DFT results

| Crystal | Symmetry | Case | Functional | Remark | E_surf [J m-2] |
|---|---|---|---|---|---|
| WMnFeAl | F-43m | (110) surface, 10.3 Å film | LDA | doubtful: it includes the strain energy of another functional's geometry | 3.3 |
| (110)-oriented Sr3PbTe4 surface | P4/mmm | film thickness 16.4 Å | r2SCAN+rVV10 | - | 0.4 |
| (11-20)-oriented TaSnSe2 surface | P63/mmc | film thickness 8.5 Å | PET-OMat-S (machine-learned potential) | - | 0.7 |
| (10-10)-oriented TiTa2Mo6 surface | P-31m | film thickness 13.3 Å | PBEsol | - | 3.0 |
| (100)-oriented RbICl surface | P-1 | film thickness 13.7 Å | r2SCAN+D3(BJ)-ATM | - | 0.2 |
| Cs5CuBi2 | R-3m | (11-20) surface, 12.9 Å film | r2SCAN | - | 0.2 |
| (110)-oriented Ta2RuNiSn2 surface | I-42d | film thickness 8.6 Å | PBEsol | - | 2.2 |
| (11-20)-oriented Sc4NiCu2Ga surface | R-3m | film thickness 11.4 Å | r2SCAN | - | 1.4 |
| (001)-oriented pyrite-type palladium diselenide surface | - | film thickness 12.5 Å | r2SCAN | - | 0.3 |
| (001)-oriented CaMgS2 surface | Cmcm | film thickness 10.9 Å | PBEsol | - | 0.4 |
| (010)-oriented LaNiAu2 surface | Cmcm | film thickness 14.6 Å | r2SCAN+rVV10 | - | 1.3 |
| (0001)-oriented rhombohedral nickel subsulphide surface | - | film thickness 9.3 Å | WC | doubtful: it includes the strain energy of another functional's geometry | 1.5 |
| Y2Pt2Bi | P4/mbm | (100) surface, 15.8 Å film | BEEF-vdW | doubtful: it includes the strain energy of another functional's geometry | 1.1 |
| (100)-oriented ScFeC2 surface | P4/nmm | film thickness 9.9 Å | HSE06 | doubtful: it includes the strain energy of another functional's geometry | 1.6 |
| (100)-oriented Ag4Al3 surface | Immm | film thickness 4.6 Å | HSE03 | doubtful: it includes the strain energy of another functional's geometry | 1.0 |
| RuIr5 | P4/mmm | (110) surface, 3.8 Å film | r2SCAN+SOC | doubtful: it includes the strain energy of another functional's geometry | 3.1 |
| WSTe | F-43m | (001) surface, 10.2 Å film | r2SCAN | - | 0.4 |
| (10-10)-oriented Sr2Zn6Ga3 surface | P-62m | film thickness 6.7 Å | BEEF-vdW | doubtful: it includes the strain energy of another functional's geometry | 0.7 |
| (101)-oriented tetragonal scheelite bismuth orthovanadate surface | I41/a | film thickness 4.7 Å | LDA | doubtful: it includes the strain energy of another functional's geometry | 0.5 |
| (110)-oriented ZrMnRh2 surface | Fm-3m | film thickness 8.9 Å | PBEsol | - | 2.0 |
| (001)-oriented Ba4PtP surface | C2/c | film thickness 12.7 Å | vdW-DF3-opt2 | doubtful: it includes the strain energy of another functional's geometry | 0.4 |
| Tl2WCl4Br2 | C2/m | (110) surface, 11.4 Å film | PET-OMat-S (machine-learned potential) | - | 0.0 |
| (110)-oriented BeGeN2 surface | I-42d | film thickness 8.9 Å | PET-OMAD-S (machine-learned potential) | - | 2.2 |
| (010)-oriented OsSbTe surface | P21/c | film thickness 9.8 Å | HSE06 | doubtful: it includes the strain energy of another functional's geometry | 1.2 |
| (11-20)-oriented La2CoSi surface | R3m | film thickness 4.0 Å | HSE06 | doubtful: it includes the strain energy of another functional's geometry | 0.9 |
| (010)-oriented Hf2CoSi2 surface | C2/m | film thickness 3.8 Å | PET-OMat-S (machine-learned potential) | - | 2.3 |
| (11-20)-oriented CaPdZnGa surface | R3m | film thickness 8.7 Å | HSE06 | doubtful: it includes the strain energy of another functional's geometry | 1.0 |
| (001)-oriented PtCuZn3 surface | C2/c | film thickness 4.3 Å | HISS | doubtful: it includes the strain energy of another functional's geometry | 1.1 |
| (001)-oriented ThPt2 surface | I4/mmm | film thickness 7.2 Å | PBEsol | - | 1.2 |
| (001)-oriented Pt2NiCu3 surface | I41/amd | film thickness 11.0 Å | MACE-MPA-0 (machine-learned potential) | - | 1.5 |
| (110)-oriented VPd2Zn surface | P4/mmm | film thickness 7.7 Å | MS-B86bl | doubtful: it includes the strain energy of another functional's geometry | 1.8 |
| (100)-oriented Cu2Ge3O8 surface | C2/m | film thickness 9.6 Å | SevenNet-l3i5 (machine-learned potential) | not the ground state | 0.3 |